DFT results

r²SCAN gives a Zn atom (bonded to 4 O at 1.95 to 2.06 Å) in amorphous oxide of In and Zn in the atomic ratio 1:5 (melt-quench model no. 6, without defects) (remark: such values missed their lab check; a learned potential made the glass) a ⁶⁷Zn NMR quadrupolar coupling parameter C_Q of 21.9 MHz and an EFG asymmetry parameter η of 0.26. LAK on r2SCAN geometries gives a Zn atom (bonded to 4 O; 3.40 Å from the defect) at interstitial H (charge +1; as a hydroxyl; nearest metals In at 2.4 Å, Zn at 2.5 Å, In at 2.6 Å, In at 2.7 Å and In at 3.0 Å) in amorphous mixed oxide of indium, gallium and zinc in the atomic proportions 5:1:6 (remark: such values missed their lab check; a learned potential made the glass) a ⁶⁷Zn NMR quadrupolar coupling parameter C_Q of 28.9 MHz. HSE06 on r2SCAN geometries predicts that a Zn atom (bonded to 4 O; 3.41 Å from the defect) at interstitial H (charge -1; as H on metal; nearest metals Zn at 1.6 Å, Zn at 1.8 Å, Zn at 2.7 Å, Zn at 3.0 Å and Ga at 3.1 Å) in amorphous In-Ga-Zn oxide (In:Ga:Zn = 1:1:4) (remark: such values missed their lab check; a learned potential made the glass; usually not the lowest form at this charge) has a ⁶⁷Zn NMR quadrupolar coupling parameter C_Q of -22.9 MHz. LAK on r2SCAN geometries predicts that a Zn atom (bonded to 5 O; to 4 O without the defect; 2.30 Å from the defect) at interstitial H (charge -1; as a hydroxyl; nearest metals Zn at 2.3 Å, Zn at 2.4 Å, Ga at 2.7 Å, Zn at 2.9 Å and Ga at 3.0 Å) in amorphous mixed oxide of indium, gallium and zinc in the atomic proportions 2:1:3 (remark: such values missed their lab check; a learned potential made the glass; it may ionize in a larger cell; metals trap two of the electrons, and in HSE06 such forms are almost never as stable as charge +1) has a ⁶⁷Zn NMR quadrupolar coupling parameter C_Q of -13.1 MHz. HSE06 on r2SCAN geometries gives a Zn atom (bonded to 4 O at 1.89 to 2.12 Å) in amorphous oxide of In and Zn in the atomic ratio 5:1 (melt-quench model no. 5, without defects) (remark: such values missed their lab check; a learned potential made the glass; the sign means little, as η is near 1) a ⁶⁷Zn NMR quadrupolar coupling parameter C_Q of -15.5 MHz. HSE06 on r2SCAN geometries predicts that a Zn atom (bonded to 3 O; to 4 O without the defect; 3.70 Å from the defect) at an O vacancy (charge 0; the missing O was bonded to 2 Ga and 1 Zn; nearest metals Ga at 1.5 Å, Ga at 1.6 Å, Zn at 2.4 Å, Ga at 3.3 Å and Zn at 3.5 Å) in amorphous mixed oxide of indium, gallium and zinc in the atomic proportions 1:3:6 (remark: such values missed their lab check; a learned potential made the glass) has a ⁶⁷Zn NMR quadrupolar coupling parameter C_Q of 54.5 MHz. LAK on r2SCAN geometries gives a Zn atom (bonded to 3 O; to 4 O without the defect; 2.06 Å from the defect) at an O vacancy (charge 0; the missing O was bonded to 1 In, 2 Ga and 1 Zn; nearest metals In at 1.6 Å, Ga at 2.0 Å, Zn at 2.1 Å, Ga at 2.2 Å and Zn at 3.6 Å) in amorphous In-Ga-Zn oxide (In:Ga:Zn = 1:3:2) (remark: such values missed their lab check; a learned potential made the glass) a ⁶⁷Zn NMR quadrupolar coupling parameter C_Q of 28.8 MHz. HSE06 on r2SCAN geometries gives a Zn atom (bonded to 4 O; 3.39 Å from the defect) at interstitial H (charge -1; as H on metal; nearest metals Ga at 1.5 Å, Ga at 2.7 Å, Ga at 2.8 Å, Ga at 3.2 Å and Zn at 3.3 Å) in a-InGaZnO4 (low density, 5.53 g/cc) (remark: such values missed their lab check; a learned potential made the glass; usually not the lowest form at this charge; includes a lasting rearrangement of the glass) a ⁶⁷Zn NMR quadrupolar coupling parameter C_Q of -24.9 MHz. r²SCAN gives a Zn atom (bonded to 4 O; to 3 O without the defect; 3.90 Å from the defect) at interstitial H (charge -1; as H on metal; nearest metals Zn at 1.6 Å, Zn at 1.7 Å, Zn at 3.1 Å, Zn at 3.5 Å and Ga at 3.5 Å) in amorphous Ga-Zn oxide (Ga:Zn = 1:5) (remark: such values missed their lab check; a learned potential made the glass; usually not the lowest form at this charge; includes a lasting rearrangement of the glass) a ⁶⁷Zn NMR quadrupolar coupling parameter C_Q of 18.4 MHz and an EFG asymmetry parameter η of 0.81. HSE06 on r2SCAN geometries predicts that a Zn atom (bonded to 4 O at 1.89 to 2.17 Å) in amorphous In-Zn oxide (In:Zn = 2:1) (defect-free, quenched sample 7) (remark: such values missed their lab check; a learned potential made the glass; the sign means little, as η is near 1) has a ⁶⁷Zn NMR quadrupolar coupling parameter C_Q of 28.3 MHz. HSE06 on r2SCAN geometries predicts that a Zn atom (bonded to 4 O; 2.59 Å from the defect) at interstitial H (charge -1; as H on metal; nearest metals Zn at 1.7 Å, Zn at 1.7 Å, Zn at 2.6 Å, Ga at 2.7 Å and Zn at 2.7 Å) in amorphous Ga-Zn oxide (Ga:Zn = 1:2) (remark: such values missed their lab check; a learned potential made the glass; usually not the lowest form at this charge; the sign means little, as η is near 1) has a ⁶⁷Zn NMR quadrupolar coupling parameter C_Q of -23.9 MHz. r²SCAN predicts that a Zn atom (bonded to 4 O at 1.93 to 2.03 Å) in amorphous In-Ga-Zn oxide (In:Ga:Zn = 5:1:3) (defect-free, quenched sample 6) (remark: such values missed their lab check; a learned potential made the glass) has a ⁶⁷Zn NMR quadrupolar coupling parameter C_Q of -13.5 MHz and an EFG asymmetry parameter η of 0.64. HSE06 on r2SCAN geometries gives a Zn atom (bonded to 4 O at 1.92 to 2.13 Å) in amorphous oxide of Ga and Zn in the atomic ratio 1:1 (melt-quench model no. 6, without defects) (remark: such values missed their lab check; a learned potential made the glass) a ⁶⁷Zn NMR quadrupolar coupling parameter C_Q of 32.2 MHz. HSE06 on r2SCAN geometries gives a Zn atom (bonded to 4 O at 1.92 to 2.08 Å) (the higher in coupling of 2 such) in amorphous oxide of In and Zn in the atomic ratio 1:2 (melt-quench model no. 3, without defects) (remark: such values missed their lab check; a learned potential made the glass) a ⁶⁷Zn NMR quadrupolar coupling parameter C_Q of 43.8 MHz. r²SCAN gives a Zn atom (bonded to 5 O; 3.55 Å from the defect) at interstitial H (charge +1; as a hydroxyl; nearest metals Ga at 2.3 Å, Zn at 2.4 Å, Zn at 2.4 Å, Ga at 2.7 Å and Ga at 3.0 Å) in amorphous In-Ga-Zn oxide (In:Ga:Zn = 1:4:1) (remark: such values missed their lab check; a learned potential made the glass; the sign means little, as η is near 1) a ⁶⁷Zn NMR quadrupolar coupling parameter C_Q of -27.0 MHz and an EFG asymmetry parameter η of 0.91. HSE06 on r2SCAN geometries predicts that a Zn atom (bonded to 4 O; 2.46 Å from the defect) at interstitial H (charge -1; as H on metal; nearest metals Zn at 1.7 Å, Ga at 1.7 Å, Zn at 2.5 Å, Ga at 2.9 Å and Ga at 3.1 Å) in amorphous oxide of Ga and Zn in the atomic ratio 5:1 (remark: such values missed their lab check; a learned potential made the glass; usually not the lowest form at this charge) has a ⁶⁷Zn NMR quadrupolar coupling parameter C_Q of 16.9 MHz.